Calculated properties

Task: estimate the DFT (r2SCAN) result for a (110) film of Ti3V (about 11 Å thick).
Answer: E_vac − EF 3.32 eV

Task: estimate the DFT (LDA) result for the (001) surface of IrIn2O6 (space group P42/mnm) (9.8 Å film) (remark: doubtful).
Answer: E_vac − EF 5.03 eV

Q: What does r²SCAN+SOC give for the (001) surface of Pd3Ag2Sn (space group P2/m) (20.8 Å film)?
A: The E_vac − EF is 4.70 eV.

Task: estimate the rev-vdW-DF2 result for a (11-20) slab of rhombohedral TaNb2C2 (space group R-3m) (4.7 Å film).
Answer: E_vac − EF 3.84 eV

Q: What does DFT-PBEsol give for a (100) slab of Y2Au2Pb (about 8 Å thick, with Cu for the outermost Au)?
A: The E_vac − EF is 3.48 eV.

Q: What does HSEsol give for a (100) slab of tetragonal Fe2PtNi (space group I-4m2) (3.7 Å film)?
A: The E_vac − EF is 4.22 eV.

Task: estimate the hybrid DFT (HSE06) result for the (001) surface of BaY3Ru (space group Pmma) (13.3 Å film).
Answer: E_vac − EF 2.72 eV

Task: estimate the HSEsol result for a (001) slab of orthorhombic MgHf5Ir6 (space group Immm) (13.0 Å film).
Answer: E_vac − EF 4.65 eV

Q: What does DFT-PBEsol give for the (101) surface of Cu2SiSe4 (space group I-42m) (14.2 Å film)?
A: The E_vac − EF is 5.43 eV.

Task: estimate the hybrid DFT (HSE06) result for a (100) slab of monoclinic Pt2AuAg8 (space group C2/m) (14.0 Å film).
Answer: E_vac − EF 4.84 eV

Task: estimate the hybrid DFT (HSE06) result for a (110) slab of tetragonal FePt4Zn (space group P4/mmm) (3.9 Å film).
Answer: E_vac − EF 5.17 eV

Task: estimate the HSEsol result for a (110) slab of PtAuGa2 (about 9 Å thick (on the ordered crystal's own axes), with In for the outermost Ga).
Answer: E_vac − EF 4.02 eV

Q: What does DFT (r2SCAN) give for a (100) slab of triclinic Ni2SeTe2 (space group P-1) (10.9 Å film)?
A: The E_vac − EF is 4.96 eV.

Q: What does DFT-PBEsol give for a (11-20) slab of trigonal Ta2Nb2CN3 (space group P-3m1) (7.7 Å film)?
A: The E_vac − EF is 4.12 eV.

Task: estimate the hybrid DFT (HSE06) result for the (110) surface of TiAu2Zn2 (space group Cmcm) (8.2 Å film).
Answer: E_vac − EF 4.16 eV

Q: What does DFT (LDA) give for a (10-10) slab of hexagonal Ti3Ni3Ge2Si (space group P-62m) (16.0 Å film)?
A: The E_vac − EF is 3.74 eV.

Task: estimate the HISS+SOC result for the (110) surface of AuNiSb (space group F-43m) (10.6 Å film).
Answer: E_vac − EF 4.98 eV

Task: estimate the hybrid DFT (HSE06) result for a (10-10) slab of hexagonal Fe3Al2Si (space group P6_3/mmc) (4.1 Å film).
Answer: E_vac − EF 4.28 eV

Task: estimate the r²SCAN+SOC result for a (001) slab of orthorhombic ScPtAl (space group Pnma) (15.0 Å film).
Answer: E_vac − EF 3.58 eV

Task: estimate the DFT (LDA) result for a (001) slab of orthorhombic YZn2Sn2 (space group Cmcm) (6.5 Å film).
Answer: E_vac − EF 4.09 eV

Q: What does DFT (r2SCAN) give for a (100) slab of tetragonal LaIrSbO (space group P4/nmm) (8.4 Å film)?
A: The E_vac − EF is 3.55 eV.

Task: estimate the DFT (LDA) result for a (110) slab of Zr3RuO (about 9 Å thick (on the ordered crystal's own axes)).
Answer: E_vac − EF 2.89 eV

Task: estimate the DFT (r2SCAN) result for a (110) slab of tetragonal Hf2MoRu (space group P4/mmm) (9.1 Å film).
Answer: E_vac − EF 4.30 eV

Q: What does GAM give for a (11-20) slab of rhombohedral YNi4ZnSn2 (space group R-3m) (10.5 Å film)?
A: The E_vac − EF is 4.14 eV.

Q: What does N12 give for a (110) slab of monoclinic Pb6S5 (space group C2/m) (11.8 Å film)?
A: The E_vac − EF is 2.83 eV.

Task: estimate the DFT-PBEsol result for a (010) slab of monoclinic Hf2TiCrC4 (space group C2/m) (4.7 Å film).
Answer: E_vac − EF 3.85 eV

Q: What does vdW-DF2 give for a (10-10) slab of hexagonal Mg3RuPd2Sn3 (space group P-62m) (6.6 Å film)?
A: The E_vac − EF is 4.48 eV.

Q: What does DFT (r2SCAN) give for a (11-20) slab of hexagonal ScAuIn (space group P-6m2) (11.6 Å film)?
A: The E_vac − EF is 4.24 eV.

Task: estimate the optB86b-vdW result for the (11-20) surface of Hf2N (space group P-3m1) (14.4 Å film).
Answer: E_vac − EF 3.35 eV

Task: estimate the optPBE-vdW result for a (0001) slab of MgAg3Zn3 (about 9 Å thick (on the ordered crystal's own axes), with Hg for the outermost Ag).
Answer: E_vac − EF 4.42 eV

Task: estimate the DFT (r2SCAN) result for a (110) slab of tetragonal TiVC (space group I4_1md) (8.5 Å film).
Answer: E_vac − EF 4.20 eV

Task: estimate the vdW-DF-cx result for a (110) slab of tetragonal Y3NbRu4 (space group P4/mmm) (11.6 Å film).
Answer: E_vac − EF 3.27 eV